First-principles data

LDA run on IrRhAl4, (010) surface slab, around 7 Å in thickness, indices relative to the ordered structure's axes finished: theoretical VBM–CBM gap = 0.00 eV
GGA-PBEsol run on Ge (C2/m) finished: theoretical VBM–CBM gap = 0.00 eV
r²SCAN run on CsRb2ScF6 (Fm-3m) finished: theoretical VBM–CBM gap = 6.59 eV
HSE run on TaNb5Se24I2 (Cccm) (remark: doubtful: the cell's symmetry or starting geometry may have kept it from a lower structure) finished: theoretical VBM–CBM gap = 0.61 eV